With GGA-PBEsol, we obtain for substitutional Mg on the Al sublattice at the Σ11 (113)[1-10] symmetric tilt boundary in L12 Al$_3$Sc (solute coverage 0.9 atoms/nm²) (remark: not checked against measurements) an energy of segregation from the same kind of site in bulk Al$_3$Sc to the most stable site (negative if bound) of -0.14 eV.